Calculated properties

Compound; Symmetry; Method; Sizes of spin moments (with spin-orbit coupling, Fe) [μB]
Fe₂Pt₂Rh₇; P1̄, #2; r2SCAN; 3.37
FeLi₂O₆Te; P1, #1; r²SCAN+U; 3.45